Calculated properties

crystal	symmetry	system	method	remark	result	lab value
BaZrS3	P63/mmc	-	DFT (PBEsol)	-	a 6.763 Å; length of lattice vector c 6.144 Å; crystal density 4.431 g/cm^3; average nearest-neighbor distance 2.709 Å	-
Pt3PdGeSi3	Pm	biaxially strained by +1.5% in the (100) plane	DFT (PBEsol)	-	average volume per atom 15 Å³/atom	-
rhombohedral BiFeO3	R3c	-	DFT (PBE)	without LO-TO splitting	highest-frequency Γ mode without LO–TO splitting 546 1/cm	highest zone-centre phonon 525 cm⁻¹ (rhombohedral R3c, bulk sample, E mode, Raman spectroscopy)
Pb4SSe3	P4/mmm	-3% uniaxial strain parallel to [001]	DFT (PBEsol)	-	calculated bandgap energy 0.0 eV	-